DFT results

Task: estimate the DFT-LDA result for TiFe5Co6 [P2/m].
Answer: calculated band gap 0.00 eV

Task: estimate the DFT (PBEsol) result for HgAu<sub>3</sub>MnBe<sub>3</sub> [R3].
Answer: magnetization M 0.00 μ_B/atom

Q: What does PET-OMAD-S (machine-learned potential) give for AuPd [R-3m] (+0.5% biaxial strain in the (0001) plane)?
A: The E(ε) − E(0) is 0.579 meV/atom and the average in-plane stress (tensile positive) is 1.169 GPa.

Task: estimate the PET-OMat-S (machine-learned potential) result for V3Co4NiSi4 [Pm] (-1.6% biaxial strain in the (001) plane).
Answer: E(ε) − E(0) 5.765 meV/atom and average in-plane stress (tensile positive) -4.940 GPa